First-principles data

Formula, System, Theory, Remark, "Surface energy σ (mean of both faces, relative to the crystal and free O2 at 0 K) [J m-2]", Energy measured from the monoclinic (P21/c) bulk and a reservoir of free O2 at 0 K [meV per cation], Parent bulk phase energy with the monoclinic (P21/c) bulk set to zero [meV per cation], "Surface peroxide formation energy E_f per extra O atom (bare slab reference, O2 reservoir, negative if favorable) [eV]", Absolute vacuum-level difference between the two surfaces [eV]
"freestanding ZrO2 membrane with (001) faces and 6 cation layers, derived from the tetragonal P42/nmc polymorph", "indexed on a 3.6 × 3.6 × 5.2 Å cell, with 1 × (O added as a peroxide) on each face per 26 Å² cell", PBEsol on r²SCAN+rVV10 geometries, not checked against measurements, 1.28, 422.7, 78.7, -0.120, 0.00